formula  space group  system  functional  mean distance to the nearest neighbour [Å]  mean distance from the Ni site to its 12 nearest neighbours [Å]
NiAl (nickel monoaluminide)  P6̄m2  with the lattice vectors of TiAl  PBEsol  2.834  2.841